Simulation summary

Crystal; Symmetry; System; Method; Result
Ca2AuCu4As3; P-4m2; +2.4% biaxial strain in the (001) plane, other dimensions held; PET-OMAD-S (machine-learned potential); "energy difference ΔE with respect to the unstrained lattice 9.931 meV atom⁻¹; average of the two in-plane principal stresses (tension taken as positive) 3.630 GPa"
Cu2BaSiSe4; I222; -0.8% uniaxial deformation along [100]; r2SCAN meta-GGA; "energy difference ΔE with respect to the unstrained lattice 0.359 meV atom⁻¹; applied uniaxial stress (σ > 0 for tension) -0.575 GPa"
Hf3ZrPd4Ge4; Pm; +1% biaxial strain in the (001) plane; DFT (PBEsol); "energy difference ΔE with respect to the unstrained lattice 2.966 meV atom⁻¹; average of the two in-plane principal stresses (tension taken as positive) 2.835 GPa"
Zr4N3; R3m; under biaxial strain of -0.8% in the (0001) plane; DFT (PBEsol); "energy difference ΔE with respect to the unstrained lattice 2.215 meV atom⁻¹; average of the two in-plane principal stresses (tension taken as positive) -3.426 GPa"